Calculated properties

zinc-blende ZnS (F-43m), +3% shear strain between [110] and [001]; TASK; computed electronic band gap: 3.72 eV; vs experiment: unstrained ZnS (sphalerite, F-43m): band gap = 3.6 eV (at Γ)
YRu (Pm-3m); HSEsol+SOC; computed electronic band gap: 0.00 eV